Calculated properties

| Formula | Space group | System | Functional | Remark | Log10 of the vacancies per host atom needed to trap half of the O (100 °C) | Log10 of the vacancies per host atom needed to trap half of the O (400 °C) | Log10 of the vacancies per host atom needed to trap half of the O (800 °C) |
|---|---|---|---|---|---|---|---|
| ZrSi2 | Cmcm | O trapped at a vacancy of Si, the lowest of the inequivalent Si sites | RPBE on rescaled r2SCAN geometries | not checked against measurements | -16.1 | -9.1 | -5.9 |
| ZrB2 | P6/mmm, #191 | bound O–vacancy pair, with the vacancy on the Zr site, | PBEsol on rescaled r2SCAN geometries | not checked against measurements | -27.1 | -15.4 | -10.0 |
| Ta4N5 | I4/m, #87 | bound O–vacancy pair, with the vacancy on the Ta site, | PBEsol on rescaled r2SCAN geometries | not checked against measurements | -18.6 | -10.5 | -6.8 |